{"formula": "ScMg7", "sg": "No. 139", "case": "neutral vacancy on the Sc sublattice, cell size N_atoms = 72", "xc": "r²SCAN", "average outward displacement of the defect's nearest neighbors [angstrom]": -0.038, "largest host-atom relaxation distance [angstrom]": 0.048}
{"formula": "UMn4P2", "sg": "P42/mnm", "case": "(001) surface, 8.9 Å film", "xc": "r²SCAN", "remark": "doubtful: it includes the strain energy of another functional's geometry", "specific surface energy [J/m²]": 2.83}
{"formula": "V3B2", "sg": "No. 127", "case": "Sc-on-vanadium substitution (12-fold site), 1 out of 18", "xc": "HSE03", "density of electronic states g(E) within roughly 0.4 eV on either side of the Fermi level [states/eV per atom]": 0.366}
{"formula": "CuTiHf", "sg": "No. 129", "xc": "PBEsol", "atomic volume [A^3/atom]": 16.4}
{"formula": "(010) SnGeBi2Se5 surface", "sg": "No. 8", "case": "slab thickness = 8.7 Å", "xc": "HISS+SOC", "calculated smallest valence-to-conduction band gap at the same k-point [eV]": 0.667}
{"formula": "Al3Cu2RhHf3", "sg": "No. 157", "case": "Ru-on-Rh substitution, 1 out of 6", "xc": "r²SCAN", "cell parameter a [angstrom]": 6.474, "unit-cell parameter c [angstrom]": 4.057, "average distance from the impurity site to the 9 nearest atoms [angstrom]": 2.622, "ΔV_atom/V_atom [%]": 0.070}
{"formula": "CuNi6Ir", "sg": "No. 123", "case": "Zn-on-Ir substitution, 1 out of 4", "xc": "r²SCAN", "density of electronic states g(E) within roughly 0.4 eV on either side of the Fermi level [states/eV per atom]": 0.981, "spin polarization near the Fermi level [%]": -53.29, "net spin magnetization integrated over the cell [μ_B]": 18.52, "maximum local spin moment [μ_B]": 1.022}
{"formula": "(010) BiInS2 surface", "sg": "No. 11", "case": "slab thickness = 11.1 Å", "xc": "PBEsol", "E_vac − E_VBM [eV]": 5.08}